First-principles data

| formula | space group | functional | result | measured |
|---|---|---|---|---|
| trigonal HgIInTe | No. 156 | r²SCAN+rVV10 | electric field gradient (EFG) Vzz at indium nuclei -10.6 ×10²¹ V/m²; electric field gradient asymmetry η at the indium nucleus 0.00; unsigned quadrupole coupling constant (QCC) of In 198 MHz; highest In NQR frequency 33.0 MHz; electric field gradient (EFG) Vzz at tellurium nuclei -13.1 ×10²¹ V/m²; electric field gradient asymmetry η at the tellurium nucleus 0.00 | - |
| ZrIrPdIn | F-43m | r2SCAN meta-GGA | shortest Ir–In bond length 2.83 Å; shortest Zr–Ir bond length 2.83 Å; shortest Zr–Pd bond length 2.83 Å | - |
| tetragonal BMn₂ | No. 140 | r2SCAN meta-GGA | formation energy per atom -0.27 eV atom⁻¹ | formation enthalpy = -91.6 kJ/mol (tetragonal, 298 K) |
| rhombohedral KSTeY | No. 160 | r²SCAN+rVV10 shifted to the HSE06 gap | calculated onset–gap separation (E_onset − E_gap) 0.95 eV; threshold energy for direct absorption of 10 per micrometer 3.00 eV; α_dir(589 nm) 0.00 per μm; ideal solar cell efficiency η (thickness L = 0.5 μm, direct absorption) 3.3 % | - |
| Ni3Sn-type Ni₃Zr | - | r2SCAN meta-GGA | imaginary dielectric function ε2 (interband only) at 3 eV 19; imaginary dielectric function ε2 (interband only) at 5 eV 8.8 | - |
| Rb2MnF6 | P63mc | r²SCAN+U | magnetic moment per atom 0.33 μ_B/atom | - |
| tetragonal CrIrRh₆ | No. 123 | r2SCAN meta-GGA | magnitude of the spin contribution to the chromium magnetic moment in the presence of SOC 2.77 μB | - |
| rhombohedral CeS₈Zr₄ | No. 166 | HSE06 hybrid DFT | calculated band gap Eg 0.00 eV | - |
| hexagonal B₂Bi₂O₇Sr | No. 176 | r²SCAN shifted to the HSE06 gap + SOC | n∞ 2.17; electronic part of the relative permittivity (εel) 4.70; refractive index n (λ = 589 nm) 2.27; long-wavelength Δn 0.083; birefringence value (Δn) at λ = 589 nm 0.105; Abbe number Vd 14 | - |
| orthorhombic F₄V | No. 65 | r²SCAN+U+rVV10 shifted to the HSE06 gap | RI at 589 nm (along a) 1.52; refractive index n along [010] at λ = 589 nm 1.89; nc(589 nm) 1.65 | - |
| La3SiTe2 | Fddd | r²SCAN+rVV10 | free-carrier plasma frequency 2.95 eV; Fermi velocity vF (rms) 5.40 ×10⁵ m/s; ρ0 × λ 31.6 ×10⁻¹⁶ Ω m²; min. plasma freq. 2.85 eV; maximum plasma energy ħω_p 3.06 eV; resistivity scaling figure of merit ρλ for the best axis 29.1 ×10⁻¹⁶ Ω m² | - |
| cubic Mg₂NiPd | No. 225 | r2SCAN meta-GGA | average Bader volume per Mg atom 5.4 Å3; average Bader volume per Ni atom 21.0 Å3; average Bader volume per Pd atom 27.2 Å3 | - |
| orthorhombic RuSe₂Y₄ | No. 63 | r²SCAN+rVV10 | average Bader volume per Y atom 18.5 Å3; average Bader volume per Ru atom 40.6 Å3; average Bader volume per Se atom 30.9 Å3 | - |
| RbLaMgBr6 | P-31c | r²SCAN + SOC | spin splitting of the valence band 0.00 meV; valence-band spin-splitting constant 0.00 eV Å; SOC-induced conduction-band spin splitting 0.00 meV; spin-splitting parameter α of the conduction band 0.00 eV Å | - |
| B2 RuYb | - | r2SCAN meta-GGA | Yb 5d PDOS per atom integrated over occupied states 2.0; Yb 5d-band center vs. EF (occupied states) -2.05 eV; Yb 4f PDOS per atom integrated over occupied states 13.3; Yb 4f-band center vs. EF (occupied states) -1.44 eV; Ru 4d PDOS per atom integrated over occupied states 7.5; Ru 4d-band center vs. EF (occupied states) -1.58 eV | - |
| orthorhombic AlGeZr | No. 63 | r2SCAN meta-GGA | volume-normalised absorption cross-section of a small spherical particle in water over 400–700 nm 10 μm²/μm³; volume-normalised absorption cross-section of a small spherical particle in water over 700–1350 nm 5.4 μm²/μm³ | - |